First-principles data

With r2SCAN+rVV10, we obtain for tetradymite-type Bi2Te2Se in R-3m a distance to the next valence band of 0.81 eV.

Calculations on Ho3NSe3 in C2/c, #15 with r2SCAN meta-GGA yield a distance to the next valence band of 0.14 eV.